Computed values

Ag3UI2Br6 (C2/m, No. 12) by r2SCAN+U → electron density of states mass 9.1 m_e, effective density of conduction states at 300 K 6.9e+20 per cm³, distance to the next conduction band of its spin 0.00 eV, hole mass 1.3 m_e, hole density of states mass 1.4 m_e, effective density of valence states at 300 K 4.1e+19 per cm³
RbK2Cu3Sb2 (R-3m, No. 166) by r2SCAN+rVV10 → electron density of states mass 0.53 m_e, effective density of conduction states at 300 K 9.8e+18 per cm³, distance to the next conduction band 0.65 eV, hole mass 0.85 m_e, hole density of states mass 4.7 m_e, effective density of valence states at 300 K 2.5e+20 per cm³
C5H7N3S (P2_1/c, No. 14) by r2SCAN+rVV10 → electron density of states mass 4.4 m_e, effective density of conduction states at 300 K 2.3e+20 per cm³, distance to the next conduction band 0.00 eV, hole mass 9.7 m_e, hole density of states mass 12 m_e, effective density of valence states at 300 K 9.9e+20 per cm³
Na4Sm3BiSe8 (R-3m) by r2SCAN+rVV10 → electron density of states mass 1.1 m_e, effective density of conduction states at 300 K 2.8e+19 per cm³, distance to the next conduction band 0.00 eV, hole mass 1.1 m_e, hole density of states mass 3.8 m_e, effective density of valence states at 300 K 1.9e+20 per cm³
K2Pt (Fm-3m) by DFT (r2SCAN) → electron density of states mass 1.3 m_e, effective density of conduction states at 300 K 3.8e+19 per cm³, distance to the next conduction band 2.63 eV, hole mass 25 m_e, hole density of states mass 32 m_e, effective density of valence states at 300 K 4.5e+21 per cm³
NiHf2S4 (Cm, No. 8) by DFT (r2SCAN) → electron density of states mass 2.8 m_e, effective density of conduction states at 300 K 1.2e+20 per cm³, distance to the next conduction band 0.31 eV, hole mass 0.59 m_e, hole density of states mass 0.61 m_e, effective density of valence states at 300 K 1.2e+19 per cm³
Rb2ZrH6 (Ama2, No. 40) by DFT (r2SCAN) → electron density of states mass 1.6 m_e, effective density of conduction states at 300 K 5.3e+19 per cm³, distance to the next conduction band 0.05 eV, hole mass 1.7 m_e, hole density of states mass 1.8 m_e, effective density of valence states at 300 K 6e+19 per cm³
TlAg2IrCl6 (R-3, No. 148) by r2SCAN+rVV10 → electron density of states mass 2.2 m_e, effective density of conduction states at 300 K 7.9e+19 per cm³, distance to the next conduction band 0.14 eV, hole mass 2.0 m_e, hole density of states mass 4.0 m_e, effective density of valence states at 300 K 2e+20 per cm³
Rb3VO3Se (R3c, No. 161) by r2SCAN+rVV10 → electron density of states mass 13 m_e, effective density of conduction states at 300 K 1.2e+21 per cm³, distance to the next conduction band 0.00 eV, hole mass 13 m_e, hole density of states mass 18 m_e, effective density of valence states at 300 K 2e+21 per cm³
MnAu2I4 (I-42m, No. 121) by r2SCAN+U+rVV10 → electron density of states mass 0.23 m_e, effective density of conduction states at 300 K 2.8e+18 per cm³, distance to the next conduction band of its spin 0.70 eV, hole mass 1.1 m_e, hole density of states mass 1.8 m_e, effective density of valence states at 300 K 6.1e+19 per cm³
TlInGa2I4 (P2/m) by r2SCAN+rVV10 → electron density of states mass 0.50 m_e, effective density of conduction states at 300 K 8.9e+18 per cm³, distance to the next conduction band 0.00 eV, hole mass 0.27 m_e, hole density of states mass 0.30 m_e, effective density of valence states at 300 K 4.1e+18 per cm³
Pb4LaSb3O13 (R3m, No. 160) by DFT (r2SCAN) → electron density of states mass 0.40 m_e, effective density of conduction states at 300 K 6.3e+18 per cm³, distance to the next conduction band 1.16 eV, hole mass 14 m_e, hole density of states mass 18 m_e, effective density of valence states at 300 K 1.9e+21 per cm³